First-principles data

r2SCAN+rVV10 gives tetragonal CoSrB (space group #129) a single-layer strain on separation from the parent crystal of -0.4 %, an interlayer spacing in the crystal of 8.78 angstrom and a d_min (interlayer, atom to atom) of 4.54 angstrom.

r2SCAN+rVV10 predicts that monoclinic Sn2Ba3P4 (space group #14) has an energy above hull (E_hull) of 0.0 meV per atom, an E_coh of 4.05 eV atom⁻¹, a density of 4.63 g/cm³ and an E_form (SOC) of -0.963 eV atom⁻¹.

hybrid DFT (HSE06) gives monoclinic Ba2PdAs2O8(001) (space group #12) (O-terminated, with O and Ba beneath, from the bulk band edges) an E_vac − E_CBM of 2.9 eV.

r2SCAN+rVV10 with HSE06 band edges predicts that Br on Se's site in GaSe (space group P-6m2) (site 2g at 0 0 0.35) has a donor level (0/+) above Ev of 1.18 eV, a donor ionization energy (0/+) of 0.66 eV, an acceptor ionization energy (-/0) of 1.29 eV and an acceptor level (-/0) below Ec of 0.55 eV.

DFT (r2SCAN) predicts that a C_Si-B_Si pair in zincblende SiGe (an ordered alloy) (remark: B_Si–C_Si(-1) can rearrange into a lower defect; B_Si(-1) can rearrange into a lower defect; C_Si(0) can rearrange into a lower defect) has a binding energy (positive = bound) for B_Si^- + C_Si^0 ⇌ (B_Si–C_Si)^- of -0.11 eV.

r2SCAN+rVV10 with HSE06 band edges gives Al_Zr in GdFeO3-type ZrBaS3 (in the growth that favours it most) a charge-state +3 formation energy (EF at the VB maximum) of -1.01 eV, a charge-state +1 formation energy (EF at the VB maximum) of 0.62 eV and a charge-state -1 formation energy (EF at the VB maximum) of 2.03 eV.

r2SCAN with HSE06 band edges predicts that Er_Zr in triclinic ZrHf7O16 (space group #1) (remark: 4f levels left out) has an acceptor ionization energy (-/0) of 0.80 eV and an acceptor level (-/0) below Ec of 5.10 eV.

r2SCAN with HSE06 band edges predicts that V_Cd in rhombohedral ZnCd4S5 (space group #160) (site 3a at 0 0 0.2) (remark: further charges may be stable) has a zero-phonon line energy E_ZPL for capture of an electron by the defect with charge -1 of 0.99 eV, a reorganisation energy λ for electron capture by a centre of charge -1 of 0.43 eV, an average phonon energy for electron capture in charge state -1 of 21 meV, a lower-bound Huang-Rhys factor for capture of an electron by the defect with charge -1 of 20.6, a classical barrier height Eb for radiationless electron capture at defect charge -1 of 0.19 eV and a photoluminescence peak energy for radiative recombination of a conduction-band electron with the defect in charge state -1 of 0.57 eV.

DFT (r2SCAN) predicts that tetragonal Cu2SrGe2(101) (space group #139) (terminated by half a layer of Sr, with Cu beneath) has a work function Φ of 2.5 eV.

DFT (r2SCAN) predicts that a H_i-N_O pair in cubic Y2O3 (space group #206) has a binding energy (positive = bound) for N_O^3+ + H_i^+ ⇌ (N_O–H_i)^4+ of -0.64 eV, a binding energy (positive = bound) for N_O^2+ + H_i^+ ⇌ (N_O–H_i)^3+ of -0.41 eV, a binding energy (positive = bound) for N_O^- + H_i^+ ⇌ (N_O–H_i)^0 of 1.87 eV and a binding energy (positive = bound) for N_O^- + H_i^- ⇌ (N_O–H_i)^2- of -0.23 eV.

DFT (r2SCAN) gives Sb in dilute solid solution in hexagonal Ti5Si3 (space group #193) (remark: it replaces Si) an enthalpy of dissolution per solute atom at saturation of 0.50 eV and a volume change ΔV of 8.8 Å³ per solute atom.

r2SCAN+rVV10 with HSE06 band edges predicts that H_i in monoclinic InLaGeS4 (space group #4) (in the growth that favours it most) has a charge-state +1 formation energy (EF at the VB maximum) of 0.29 eV, a charge-state 0 formation energy (EF at the VB maximum) of 1.93 eV and a charge-state -1 formation energy (EF at the VB maximum) of 2.84 eV.

r2SCAN with HSE06 band edges predicts that Ta_i in T-TaYO4 (space group #88) (in the growth that favours it most) (remark: further charges may be stable) has a charge-state +5 formation energy (EF at the VB maximum) of -13.02 eV, a charge-state +4 formation energy (EF at the VB maximum) of -10.23 eV, a charge-state +3 formation energy (EF at the VB maximum) of -7.16 eV, a charge-state +2 formation energy (EF at the VB maximum) of -3.30 eV, a charge-state +1 formation energy (EF at the VB maximum) of 0.46 eV and a charge-state 0 formation energy (EF at the VB maximum) of 5.16 eV.

DFT (r2SCAN) gives Mn in dilute solid solution in tetragonal Ni4YAs2 (space group #136) (remark: it replaces Ni) an enthalpy of dissolution per solute atom at saturation of 0.69 eV, a volume change ΔV of 5.0 Å³ per solute atom and a magnetic moment of the solute atom of 3.5 Bohr magnetons.

r2SCAN+rVV10 predicts that vacancy-ordered double perovskite PdRb2I6(111) (RbI3-terminated, with Pd beneath) has a direction-averaged surface stress (tensile positive) of 0.1 N/m.

r2SCAN with HSE06 band edges predicts that V_F in tetragonal Mg2CaSrF8 (space group #82) (site 8g at 0.18 0.75 0.83, in the growth that favours it most) (remark: From another starting structure this defect rearranged the whole cell, so a lower form exists, its energies are upper limits, and its levels may be wrong) has a formation energy for EF in the middle of the band gap of -1.86 eV.

r2SCAN with HSE06 band edges predicts that O_i in monoclinic Sr3B6O11F2 (space group #4) has a double acceptor level (2-/-) above Ev of 2.79 eV and a double acceptor level (2-/-) below Ec of 4.45 eV.

hybrid DFT (HSE06) predicts that orthorhombic SnSr2(001) (space group #62) (Sr-terminated, with Sn beneath, from the bulk band edges) has an E_vac − E_CBM of 2.0 eV.

DFT (r2SCAN) predicts that hexagonal ZnCaSi(10-12) (space group #194) (ZnSi-terminated, with 2 Ca beneath) has an outward displacement of the outermost Zn atoms relative to the slab centre of -0.15 angstrom and an outward displacement of the outermost Si atoms relative to the slab centre of -0.12 angstrom.

r2SCAN+U gives rhombohedral Ni4MgO8(10-11) (space group #166) (O-terminated, with O and MgNi2 beneath and, on the other side, terminated by 2 O, with 2 Ni beneath) an averaged surface energy E_surf of 1.56 J/m^2, an energy of the lowest unoccupied surface state below the CBM of 0.59 eV and an average tensile surface stress (τ11 + τ22)/2 of 1.0 N/m.

r2SCAN+rVV10 gives the (10-1) surface of C12H6KN4O2S (space group P21/m) (ending in H over H, C, half a plane of H, C, H, C, CH and N, from the bulk band edges) an E_vac − E_CBM of 3.6 eV.

DFT (r2SCAN) gives the (101) surface of Co2ZnGa (space group I4/mmm) (ending in Co over Ga) a work function Φ of 4.2 eV.

r2SCAN+U predicts that rhombohedral VNb6Tl2Cl18(10-11) (space group #148) (Cl-terminated, with V beneath and, on the other side, Cl-terminated, with 2 Cl beneath) has an averaged surface energy E_surf of 0.22 J/m^2 and an average tensile surface stress (τ11 + τ22)/2 of -0.1 N/m.

HSE06 on a learned potential's paths gives magnesium hopping between interstitial positions in rhombohedral HfMgO3 (space group #161) (ion charge: 2, path: the easiest) an Em of 1.99 eV.

r2SCAN+U gives monoclinic VGa2ZnO6(110) (space group #15) (O-terminated, with O and V beneath, from the bulk band edges) an ionization potential of 6.4 eV.

DFT (r2SCAN) gives tetragonal Bi2Pt4Ti3Sb2(001) (space group #121) (terminated by half a layer of Pt, with Sb beneath, from the bulk band edges) an ionization potential of 4.5 eV.

DFT (r2SCAN) predicts that Ti in dilute solid solution in inverse Heusler CoFe2Ge (remark: it replaces Fe) has an enthalpy of dissolution per solute atom at saturation of 0.62 eV, a volume change ΔV of 1.4 Å³ per solute atom and a magnetic moment of the solute atom of -0.5 Bohr magnetons.

r2SCAN+rVV10 with HSE06 band edges gives Al_Ga in monoclinic Al2GaSb3 (space group #9) (in the growth that favours it most) a charge-state 0 formation energy (EF at the VB maximum) of 0.02 eV.

r2SCAN with HSE06 band edges predicts that O_Cl in orthorhombic VCa2O4Cl (space group #57) (in the growth that favours it most) has a formation energy for EF in the middle of the band gap of 1.66 eV.

DFT (r2SCAN) gives perovskite IrSrO3(010) (terminated by half a layer of Ir, with O beneath) a specific surface energy of 1.3 J/m^2.

r2SCAN with HSE06 band edges predicts that Zn_i in triclinic RbZn2HP2O8 (space group #2) (remark: further charges may be stable) has a transition level (0/2+) above Ev of 2.97 eV and a transition level (0/2+) below Ec of 2.99 eV.

DFT (r2SCAN) gives a neutral Cu vacancy in TiCu2P (space group I41/amd) (site 8e at 0 0.25 0.28, Cu-rich) a formation enthalpy of 0.6 eV.